Computed values

compound  system  theory  remark  result
(V_O + F) near the interface of amorphous SiO2 with overlying monoclinic HfO2(001)  2.0 Å into the amorphous SiO2 from interface 1  HSE06  one site in one model; not checked against measurements  binding energy (positive if bound) relative to interstitial F 4.7 Å into the amorphous SiO2 (Fermi level at the VBM of monoclinic HfO2) 3.33 eV; binding energy (positive if bound) relative to interstitial F 4.7 Å into the amorphous SiO2 (Fermi level at mid-gap of monoclinic HfO2) 3.33 eV
V_O + F near the interface of a-Al2O3 on a-SiO2  0.5 Å into the amorphous SiO2 from interface 1  HSE06  one site in one model; a lower state of another sort isn't counted; includes a wider rearrangement of the stack; not checked against measurements  binding energy (positive if bound) relative to interstitial F 4.7 Å into the amorphous SiO2 (Fermi level at the VBM of amorphous Al2O3) 5.03 eV